Calculated properties

Q: What does rSCAN give for hexagonal AlPtSr (P-62m) (lattice parameters set to CaPtAl values)?
A: The N(E) within ~0.2 eV of E_F is 0.454 states/eV per atom.